| formula | symmetry | case | functional | remark | result | observed |
|---|---|---|---|---|---|---|
| In3Ga3N5As | Cm, No. 8 | - | BLYP | - | DOS within ~0.4 eV of EF 0.077 states/eV per atom | - |
| NbWCl8 | C2 | - | r2SCAN+D3(BJ) | - | DOS within ~0.4 eV of EF 0.378 states/eV per atom; energy of mixing ΔE_mix (reference states: WCl4 and NbCl4, both in space group C2/m) 17.91 meV atom⁻¹ | - |
| Heusler MnCo2Sn | - | - | AM05 | - | DOS within ~0.4 eV of EF 0.479 states/eV per atom; near-EF spin polarization 38.33 %; largest local spin magnetic moment μ_spin 3.116 Bohr magnetons | ordered moment 3.6 μB (L2_1, for Mn) |
| Ti-Pd-In compound TiPdIn | P6_3/mmc, No. 194 | - | r2SCAN+SOC | - | DOS within ~0.4 eV of EF 0.708 states/eV per atom | - |
| Ti-Sn compound Ti2Sn | P6_3/mmc, No. 194 | Mg_Sn, substituted fraction x = 1/12 | DFT (PBEsol) | - | DOS within ~0.4 eV of EF 0.964 states/eV per atom | - |
| D03 Fe3Ga | Fm-3m, No. 225 | Sn_Ga, 25% Sn-doped | HISS | doubtful: the cells may be in different spin or electronic states, so their differences needn't come from the stated change | DOS within ~0.4 eV of EF 0.389 states/eV per atom; near-EF spin polarization -39.66 %; net spin magnetization integrated over the cell 33.94 Bohr magnetons; largest local spin magnetic moment μ_spin 3.318 Bohr magnetons | - |
| URhAl | P-62m | Ag substituting for Rh (next to 6 Al and 3 U), 1 in 9 | hybrid DFT (HSE06) | - | DOS within ~0.4 eV of EF 0.476 states/eV per atom; near-EF spin polarization 5.73 %; net spin magnetization integrated over the cell 20.07 Bohr magnetons; largest local spin magnetic moment μ_spin 1.987 Bohr magnetons | - |
| Hf3S2SeTe3 | Cm, No. 8 | - | DFT (r2SCAN) | - | DOS within ~0.4 eV of EF 0.133 states/eV per atom | - |
| Ta-V-Sn compound Ta5VSn2 | P-4m2, No. 115 | Nb_V, substituted fraction x = 1/4 | hybrid DFT (HSE06) | - | DOS within ~0.4 eV of EF 0.794 states/eV per atom | - |
| Ta-W-Mo compound Ta5WMo6 | Immm, No. 71 | V_Ta⁰ (site 1 of 3), periodic cell with 24 atoms | DFT (r2SCAN) | - | DOS within ~0.4 eV of EF 0.697 states/eV per atom | - |
| yttrium molybdenum carbide Y3MoC3 | Cmcm, No. 63 | V_Y⁰ (site 2 of 2), periodic cell with 28 atoms | HSE12s | - | DOS within ~0.4 eV of EF 0.205 states/eV per atom | - |
| rutile vanadium(IV) oxide | - | Pb_V, substituted fraction x = 1/8 | DFT (r2SCAN) | - | DOS within ~0.4 eV of EF 0.349 states/eV per atom; near-EF spin polarization 98.35 %; net spin magnetization integrated over the cell 7 Bohr magnetons; largest local spin magnetic moment μ_spin 1.075 Bohr magnetons | - |
| Ni-Li compound NiLi6 | C2/m, No. 12 | - | DFT (PBEsol) | - | DOS within ~0.4 eV of EF 0.454 states/eV per atom | - |
| Ni-Ag-Al compound Ni2AgAl3 | P4/mmm, No. 123 | V_Al⁰ (8-fold site), periodic cell with 24 atoms | hybrid DFT (HSE06) | - | DOS within ~0.4 eV of EF 0.304 states/eV per atom | - |
| L10 PtMn | - | substitutional vanadium impurity at the platinum site, substituted fraction x = 1/16 | HSEsol | - | DOS within ~0.4 eV of EF 0.297 states/eV per atom; near-EF spin polarization 5.07 %; net spin magnetization integrated over the cell 3.211 Bohr magnetons; largest local spin magnetic moment μ_spin 4.235 Bohr magnetons | - |
| titanium germanide Ti5Ge3 | Fmmm, No. 69 | V_Ge⁰ (9-fold site), periodic cell with 32 atoms | DFT (LDA) | - | DOS within ~0.4 eV of EF 1.139 states/eV per atom | - |
| barium cobalt germanide BaCoGe | P4/nmm, No. 129 | - | DFT (r2SCAN) | doubtful: the cells may be in different spin or electronic states, so their differences needn't come from the stated change | DOS within ~0.4 eV of EF 0.687 states/eV per atom | - |
| Pt-Pd-Al compound Pt2PdAl | P4/mbm, No. 127 | - | MS-PBEl | - | DOS within ~0.4 eV of EF 0.628 states/eV per atom | - |
| Ba-Zn compound Ba4Zn3 | R-3m, No. 166 | V_Ba⁰ (7-fold site), periodic cell with 28 atoms | HISS | - | DOS within ~0.4 eV of EF 0.891 states/eV per atom | - |
| Hf2Nb2TaTi3C8 | P1, No. 1 | - | r2SCAN+SOC | - | DOS within ~0.4 eV of EF 0.253 states/eV per atom | - |
| hafnium titanium nitride Hf3Ti4N7 | I4mm, No. 107 | - | DFT (PBEsol) | - | DOS within ~0.4 eV of EF 0.387 states/eV per atom | - |
| Fe-Ni-Pt-Cu compound Fe4Ni3Pt3Cu2 | I4/mmm, No. 139 | - | DFT (r2SCAN) | - | DOS within ~0.4 eV of EF 0.620 states/eV per atom; near-EF spin polarization -49.77 %; largest local spin magnetic moment μ_spin 3.034 Bohr magnetons | - |
| W3Mo2Ge2Si8 | C2/m, No. 12 | - | OFR2 | - | DOS within ~0.4 eV of EF 0.134 states/eV per atom | - |
| Zr-W-Zn compound Zr4WZn3 | P4/mmm, No. 123 | Ni_Zn (next to 1 W, 5 Zn and 8 Zr), substituted fraction x = 1/12 | hybrid DFT (HSE06) | - | DOS within ~0.4 eV of EF 0.581 states/eV per atom | - |
| SnGe4 | I41/a | - | hybrid DFT (HSE06) | - | DOS within ~0.4 eV of EF 0.012 states/eV per atom | - |
| Ti2HfNb2C5 | R3m | W substituting for Nb (site 2 of 2), 1 in 8 | HSE12 | - | DOS within ~0.4 eV of EF 0.197 states/eV per atom | - |
| calcium lanthanum selenide Ca2LaSe3 | P-3m1, No. 164 | Se_i⁰, periodic cell with 24 atoms | DFT (r2SCAN) | - | DOS within ~0.4 eV of EF 0.185 states/eV per atom | - |
| Fe-Pt-Pd-Ni compound Fe5PtPd2Ni2 | P4mm, No. 99 | - | DFT (PBEsol) | - | DOS within ~0.4 eV of EF 0.808 states/eV per atom; near-EF spin polarization -49.53 %; Voigt–Reuss–Hill shear modulus 98.79 GPa; polycrystalline Young's modulus (Hill) 256.5 GPa; stiffness matrix element C11 396.7 GPa; stiffness matrix element C12 76.40 GPa | - |
| Pt-Pd-Ag-Ga compound PtPdAgGa | P4mm, No. 99 | Pb_Ga, substituted fraction x = 1/8 | DFT (PBEsol) | - | DOS within ~0.4 eV of EF 0.285 states/eV per atom | - |
| LaYRu2Zn | Imm2 | - | optB88-vdW | - | DOS within ~0.4 eV of EF 0.806 states/eV per atom | - |
| Ba-Mg-Ag-Sn compound Ba2MgAg3Sn4 | C222, No. 21 | - | rVV10 | - | DOS within ~0.4 eV of EF 0.431 states/eV per atom | - |
| CaCuO2 | P4/mmm | W substituting for Cu, 1 in 8 | DFT (r2SCAN) | - | DOS within ~0.4 eV of EF 0.173 states/eV per atom | - |